Simulation summary

## B3 AlAs, Sb_As, neutral, 1e20 defects/cm³, 300 K, relaxation-time approximation
r²SCAN + T-matrix and Boltzmann transport results
remark: this method missed its lab check
phonon frequency (below which 50% of the heat is carried): 1.9 THz
phonon mean free path (below which 50% of the heat is carried): 270 nm

## beta-Ga₂O₃ (space group C2/m, monoclinic), N_O, threefold (two tetrahedral Ga neighbors) O site, charge -1, no free-carrier scattering, 1e20 defects/cm³, 300 K, relaxation-time approximation
PBEsol (partly with r²SCAN force constants) + T-matrix and Boltzmann transport results
remark: the same calculation in r2SCAN missed its lab check on dopants that give free carriers; the defect's scattering is probably a little low
phonon frequency (below which 50% of the heat is carried): 2.2 THz
phonon mean free path (below which 50% of the heat is carried): 75 nm

## beta-Si₃N₄, Ge_Si, neutral, 1e20 defects/cm³, 300 K, relaxation-time approximation
HSE06 (partly with r²SCAN force constants) + T-matrix and Boltzmann transport results
remark: the same calculation in r2SCAN missed its lab check; this method makes the pure crystal's conductivity far too high
phonon frequency (below which 50% of the heat is carried): 3.4 THz
phonon mean free path (below which 50% of the heat is carried): 370 nm

## 4H-SiC, Ga_C, 4H polytype, hexagonal (h) C site, charge +1, 2 unpaired electrons, no free-carrier scattering, 1e20 defects/cm³, 300 K, relaxation-time approximation
HSE06 (partly with r²SCAN force constants) + T-matrix and Boltzmann transport results
remark: the same calculation in r2SCAN missed its lab check on dopants that give free carriers; the defect's scattering is probably a little low; leaves out scattering by the defect's spin or reorientation; from a small supercell, whose images affect the defect strongly
phonon frequency (below which 50% of the heat is carried): 2.2 THz
phonon mean free path (below which 50% of the heat is carried): 1700 nm